Simulation summary

| compound | space group | system | functional | result |
|---|---|---|---|---|
| ScFeC2 | P63/mmc | double counting: fixed, bands: pbesol, kelvin: 600 | PBEsol+DMFT at 600 K with a fixed double counting, paramagnetic | paramagnetic DMFT band gap 0.0 eV; DMFT mass enhancement 1/Z 2.04; Sommerfeld coefficient γ per formula unit from DMFT 15.7 mJ/(mol K²); largest dynamically screened local magnetic moment along a single axis in the paramagnetic phase (DMFT) 0.93 Bohr magnetons; maximum root-mean-square z component of the instantaneous local moment in DMFT 1.97 Bohr magnetons |
| Hf4VO8 | Pmmn | double counting: following, bands: r2scan, kelvin: 600 | r²SCAN+DMFT at 600 K, paramagnetic | paramagnetic DMFT band gap 0.0 eV; long-time local moment from DMFT 0.60 Bohr magnetons; DMFT local moment μ_loc (instantaneous) 1.99 Bohr magnetons |
| NiPd6Cu7 | R-3 | double counting: fixed, bands: r2scan, kelvin: 600 | r²SCAN+DMFT at 600 K with a fixed double counting, paramagnetic | paramagnetic DMFT band gap 0.0 eV; largest dynamically screened local magnetic moment along a single axis in the paramagnetic phase (DMFT) 0.60 Bohr magnetons; maximum root-mean-square z component of the instantaneous local moment in DMFT 0.97 Bohr magnetons |
| Co4Rh | I4/m | double counting: fixed, bands: pbesol, kelvin: 600 | PBEsol+DMFT at 600 K with a fixed double counting, paramagnetic | paramagnetic DMFT band gap 0.0 eV; DMFT mass enhancement 1/Z 2.17; Sommerfeld coefficient γ per formula unit from DMFT 59.3 mJ/(mol K²); largest dynamically screened local magnetic moment along a single axis in the paramagnetic phase (DMFT) 0.79 Bohr magnetons; maximum root-mean-square z component of the instantaneous local moment in DMFT 1.65 Bohr magnetons |
| SrCaFe2As3P | Pm | double counting: fixed, bands: pbesol, kelvin: 600 | PBEsol+DMFT at 600 K with a fixed double counting, paramagnetic | paramagnetic DMFT band gap 0.0 eV; DMFT mass enhancement 1/Z 1.99; Sommerfeld coefficient γ per formula unit from DMFT 21.2 mJ/(mol K²); largest dynamically screened local magnetic moment along a single axis in the paramagnetic phase (DMFT) 0.92 Bohr magnetons; maximum root-mean-square z component of the instantaneous local moment in DMFT 2.05 Bohr magnetons |
| Mg2Fe6Ni6As7 | P-6 | double counting: fixed, bands: r2scan, kelvin: 600 | r²SCAN+DMFT at 600 K with a fixed double counting, paramagnetic | paramagnetic DMFT band gap 0.0 eV; largest dynamically screened local magnetic moment along a single axis in the paramagnetic phase (DMFT) 1.36 Bohr magnetons |
| CsTi3Bi3 | Immm | j: 0.1, double counting: fixed, bands: pbesol, kelvin: 600 | PBEsol+DMFT at 600 K with J = 0.1 eV and a fixed double counting, paramagnetic | paramagnetic DMFT band gap 0.0 eV; DMFT mass enhancement 1/Z 1.30; Sommerfeld coefficient γ per formula unit from DMFT 32.3 mJ/(mol K²); largest dynamically screened local magnetic moment along a single axis in the paramagnetic phase (DMFT) 0.31 Bohr magnetons; maximum root-mean-square z component of the instantaneous local moment in DMFT 1.47 Bohr magnetons |
| YFeSi | P4/nmm | - | PBEsol+DMFT at 600 K with a fixed double counting, paramagnetic | paramagnetic DMFT band gap 0.0 eV; DMFT mass enhancement 1/Z 2.65; Sommerfeld coefficient γ per formula unit from DMFT 30.2 mJ/(mol K²); maximum root-mean-square z component of the instantaneous local moment in DMFT 2.17 Bohr magnetons; largest dynamically screened local magnetic moment along a single axis in the paramagnetic phase (DMFT) 1.41 Bohr magnetons |